Computed values

With DFT (r2SCAN), we obtain for C on Si's site at the Lomer edge dislocation in Si (Fd-3m) (Burgers vector 1/2⟨110⟩, line along ⟨110⟩, glide plane (001), core structure: 5/7 ring, one defect per 15.4 Å of line) (remark: the crystal between the cell's cores is strongly sheared) a shortest bond length of C at the dislocation core in the 0 charge state of 1.92 Å, a Löwdin charge on C at the dislocation core in charge state 0 of -0.85 e, a distance from the dislocation core center to the most stable site, q = 0 of 4.0 Å and an excess Voronoi volume of its most stable site in the clean dislocation core, for charge state 0 of -10.9 %.